First-principles data

compound, space group, method, remark, ΔE_mix vs. I4/mmm TaAl3 and I4/mmm TaCo3 [meV atom⁻¹]
Ta2Al3Co3, No. 21, LAK, doubtful: it includes the strain energy of another functional's geometry, 62.30